First-principles data

MACE-MPA-0 (machine-learned potential) run on SrAg₃Ga₂ in P6/mmm, #191, Pb at the Ga position (Pb_{Ga}), on 1 of 12 sublattice sites finished: ΔE_sub = 0.6 eV